DFT results

crystal; symmetry; case; theory; theoretical lowest direct bandgap [eV]
ordered In0.5Al0.5Te; Cm; -; HSE06; 1.036
matlockite-type BaClF; P4/nmm; -; HSE06; 6.816
CoCuSe4Sn; Imma; +3% biaxial (001) strain at constant perpendicular cell length; HSEsol; 0.765
Cu3InS4Sr; Ama2; -; HSE06; 2.066